VASP (PBEsol, Makov-Payne) predicts that polar-phase HfO2 containing an isolated niobium atom at chemical potential Δμ(O) = −2 eV (remark: Fermi level 2 eV below the conduction edge) has a formation energy of 0.326 eV. VASP (HSE06 single points, Freysoldt) predicts that the isolated Ti center in ZrO2:Ti for Δμ(O) = −3 eV (remark: Fermi level 2 eV below the conduction edge) has a formation energy of 0.410 eV. VASP (PBEsol, Makov-Payne) gives fourfold vacancy in Y2O3 at Δμ(O) = −4.5 eV (remark: Fermi level 2 eV below the conduction edge) a formation energy of 0.886 eV.